CaBa2SeO6 (Fm-3m) by r²SCAN with independent particles and G0W0's gap, at 285 nm → Δn at 285 nm (for hν < direct Eg) 0.000, refractive index at 285 nm (for photon energies below the direct gap) 2.00